Simulation summary

Task: estimate the r2SCAN+rVV10 result for a surface Al atom (bonded to 3 O, and to C of the adsorbate; 0.4 Å above the adsorbate-free surface's top heavy atom) beside intact adsorbed AlMeCl2 on bare α-Al2O3(0001) (coverage 0.73 per nm²).
Answer: shortest Al–O bond length 1.71 Å, largest bonded Al–O distance 1.79 Å and Al–C bond length to the adsorbate 2.14 Å